DFT results

When a substitutional silver impurity at the magnesium site (Ag_Mg) (4-fold site) in beta′-Mg9Si5 (site fraction 1/18) is calculated with r2SCAN meta-GGA, the substitution energy E_sub is 0.50 eV. When a neutral O interstitial in CaMg8Al4 in C2/m (26-atom cell, from the pure elements) is calculated with HSE06 hybrid DFT (remark: doubtful: it includes the strain energy of another functional's geometry), the formation energy is -4.74 eV. When the (010) surface of IrCo5 in Cm (5.1 Å film) is calculated with r2SCAN meta-GGA, the electronic DOS in a window of about ±0.2 eV centered on the Fermi energy is 0.841 states/eV per atom, the spin polarisation of the electronic states near the Fermi level is -68.19 % and the largest atomic spin magnetic moment is 2.108 μB. We ran r2SCAN meta-GGA on the (110) surface of Mg2NbIr in F-43m (13.5 Å film) and found that its surface energy is 1.73 J/m². We ran HSE06 hybrid DFT on Hf5Ti3Mo6 in Pm and found that its electronic DOS in a window of about ±0.4 eV centered on the Fermi energy is 0.889 states/eV per atom. We ran SCAN0 on AgHg2InSeS3 in Cm (remark: doubtful: it includes the strain energy of another functional's geometry) and found that its mixing energy relative to AgHg2InS4 and AgHg2InSe4 in the I-42m structure is 2.087 meV atom⁻¹. When a substitutional mercury impurity at the aluminum site (Hg_Al) in MgZrRhAl in F-43m (site fraction 1/8) is calculated with MS1 (remark: doubtful: it includes the strain energy of another functional's geometry), the substitution energy E_sub is 0.94 eV. When VPd3 in P63/mmc is calculated with PBEsol+SOC, the electronic DOS in a window of about ±0.2 eV centered on the Fermi energy is 0.841 states/eV per atom, the largest atomic spin magnetic moment is 0.986 μB and the magnitude of the largest atomic orbital magnetic moment is 0.005 μB. When a substitutional cadmium impurity at the mercury site (Cd_Hg) (site 2 of 2) in Hg2Zn3Se4Te in Cm (site fraction 1/6) is calculated with PBE0, the calculated largest gap near E_F is 1.480 eV and the calculated HOMO-LUMO gap is 1.480 eV. We ran DFT-LDA on a (100) film of La3GeN (about 10 Å thick (on the ordered crystal's own axes), with Lu for the outermost La) and found that its WF is 2.70 eV. We ran r2SCAN meta-GGA on Fr4ZnP2 in R-3m and found that its unit cell dimension a is 6.293 Å and its lattice constant c is 27.79 Å. We ran GGA-PBEsol on Ca3ZrPd4 in P4/mmm and found that its electronic DOS in a window of about ±0.2 eV centered on the Fermi energy is 0.445 states/eV per atom. When Zr6AlGa2N3 in C2/m is calculated with r2SCAN meta-GGA, the average distance between Ga and its 12 nearest neighbours is 3.093 Å and the average distance between Al and its 12 nearest neighbours is 3.096 Å. When the (100) facet of InAl4As3Sb2 in C2 (thickness t = 18.8 Å) is calculated with HSEsol, the CBM depth below vacuum is 4.22 eV. When CsAsH in C2/m is calculated with r2SCAN meta-GGA, the V/N is 29.6 Å³ per atom. We ran optPBE-vdW on WMo9 in P4/mmm (remark: doubtful) and found that its electronic DOS in a window of about ±0.2 eV centered on the Fermi energy is 0.623 states/eV per atom. When TiV2N in P4/nmm is calculated with r2SCAN meta-GGA, the V/N is 11.6 Å³ per atom. We ran r2SCAN meta-GGA on the (010) facet of V5Co in Cmmm (thickness t = 6.1 Å) and found that its nearest-neighbor distance averaged over all atoms is 2.460 Å, its film thickness measured between the outermost atomic centers is 3.970 Å and its shortest nearest-neighbor distance is 2.448 Å. We ran TM on the (100) facet of Sr2Pd2Ag in P4/mbm (thickness t = 11.1 Å) and found that its calculated band gap is 0.00 eV. When a neutral missing scandium atom (v_Sc) (next to 6 Br) in Sc7NiBr12 in R-3 (40-atom simulation cell, with respect to the elemental phases) is calculated with GGA-PBEsol, the formation energy is 1.07 eV. We ran SevenNet-0 (machine-learned potential) on LuMoN3 in R3c and found that its C11 is 102.5 GPa, its C12 is 157.3 GPa, its C13 is 45.58 GPa, its C33 is 104.1 GPa, its C44 is -886.5 GPa and its highest Gamma-point phonon wavenumber of the calculated cell is 716.3 cm⁻¹. When the (110) facet of MgZrZn2 in Fm-3m (thickness t = 16.1 Å) is calculated with r2SCAN meta-GGA, the surface energy is 1.28 J/m². When ZnAl in P4/nmm is calculated with HISS (remark: doubtful), the electronic DOS in a window of about ±0.2 eV centered on the Fermi energy is 0.226 states/eV per atom and the Fermi-surface average of v_F is 13.64 10⁵ m/s. We ran HSE06 hybrid DFT on CaSn2P2 in R-3m and found that its calculated band gap is 0.00 eV. When YNbN2O in Pmc21 is calculated with r2SCAN meta-GGA, the V/N is 13.0 Å³ per atom. We ran GGA-PBEsol on Ti5Nb3C4 in Cm and found that its electronic DOS in a window of about ±0.4 eV centered on the Fermi energy is 0.657 states/eV per atom. We ran HISS on a neutral Al vacancy (site 2 of 2) in ZnAl2Se3Te in P1 (35-atom cell) (remark: doubtful) and found that its calculated largest gap near E_F is 1.112 eV. We ran BLYP on the (11-20) facet of GaPbIO6 in P312 (thickness t = 5.2 Å) and found that its CBM depth below vacuum is 3.68 eV. We ran HSE06 hybrid DFT on Sr substituting for Ba (14-fold site) in Ba5Ga5Sn in P-6m2 (1 in 15) and found that its substitution energy E_sub is 0.15 eV. We ran PET-OMat-S (machine-learned potential) on Ru7Ge2Si5 in P4/mmm and found that its polycrystalline shear modulus in the Voigt-Reuss-Hill approximation is 104.2 GPa, its Hill-averaged Young's modulus is 272.6 GPa, its C11 is 464.5 GPa, its C12 is 120.3 GPa, its C13 is 129.7 GPa and its C33 is 439.5 GPa. We ran GGA-PBEsol on the (001) facet of PtCu6 in I4/mmm (thickness t = 11.4 Å) and found that its WF is 4.58 eV. When Y3Au2Al7 in R-3m is calculated with HSE03, the electronic DOS in a window of about ±0.4 eV centered on the Fermi energy is 0.316 states/eV per atom.